DFT results

r²SCAN+D3(BJ) run on AgLa2C3O9F in P-6m2 finished: electron band mass = 0.82 m_e
optB88-vdW run on ScYSe3 in P21/m (remark: doubtful) finished: electron band mass = 0.85 m_e
PBEsol run on Mg2Cd3ZnS6 in P-4m2 finished: electron band mass = 0.18 m_e
r²SCAN+D3(BJ)-ATM run on MgCdSi2P4 in I-4 finished: electron band mass = 0.39 m_e
MGGAC run on ordered Ga0.5Al0.5Sb in Pmm2 (remark: doubtful) finished: electron band mass = 0.18 m_e
PBEsol run on MgAgAsO4 in Cmcm finished: electron band mass = 0.32 m_e
r2SCAN run on AgLiSn2Br6 in R3 finished: electron band mass = 0.93 m_e
r2SCAN run on Cs2RbAgF4 in Immm finished: electron band mass = 0.66 m_e
PBEsol run on LaAlSe2 in P21/m finished: electron band mass = 0.33 m_e
r²SCAN+D3(BJ) run on Hf2Te2SeS7 in P1 (remark: doubtful) finished: electron band mass = 0.38 m_e
LDA run on Zn2Sc3InO8 in R-3m finished: electron band mass = 0.34 m_e
PBEsol run on RbNaI2O6 in Pm finished: electron band mass = 0.41 m_e
r2SCAN run on Ge2SnN4 in R3m finished: electron band mass = 0.16 m_e
PBEsol run on Ag2ZnSiSe2S2 in C2 finished: electron band mass = 0.14 m_e
rVV10 run on VNbO5 in P4/nmm (remark: doubtful) finished: electron band mass = 1.59 m_e
PBEsol run on ZnTlAlSeS2Te in P1 finished: electron band mass = 0.14 m_e
r2SCAN run on Fr3OBr in P63/mmc finished: electron band mass = 0.29 m_e
r2SCAN run on Ca2PI in P-3m1 finished: electron band mass = 0.64 m_e
SCAN+rVV10 run on K2H2Te in C2/c (remark: doubtful) finished: electron band mass = 0.49 m_e
r2SCAN run on BeCd2Zn5Se8 in R3m finished: electron band mass = 0.13 m_e
rSCAN run on CdSn2ZnO4 in Pm finished: electron band mass = 0.27 m_e
PBEsol run on Ba2CaB2Te2Se4 in P-1 finished: electron band mass = 1.08 m_e
mTASK run on BaSrSnTe3 in C2/m finished: electron band mass = 0.37 m_e
PBEsol run on Na2InSbBr6 in R3 finished: electron band mass = 0.80 m_e